{"formula": "amorphous oxide of Ga and Zn in the atomic ratio 1:5", "case": "O atom (neighbours Ga at 1.84 Å (which has 3 O), Zn at 1.92 Å (3 O), Zn at 1.94 Å (4 O); 2.8 Å from the defect) at an O vacancy (charge +1; the missing O was bonded to 1 Ga and 3 Zn; nearest metals Ga at 1.8 Å, Zn at 2.3 Å, Zn at 2.3 Å, Zn at 2.4 Å and Zn at 3.5 Å)", "xc": "HSE06 on r2SCAN geometries", "remark": "not checked against measurements; a learned potential made the glass; this form is never the stable one in HSE06", "isotropic ¹⁷O hyperfine coupling [MHz]": -46.6, "principal ¹⁷O hyperfine value (smallest in size) [MHz]": -26.2, "principal ¹⁷O hyperfine value (middle in size) [MHz]": -26.8, "principal ¹⁷O hyperfine value (largest in size) [MHz]": -86.9}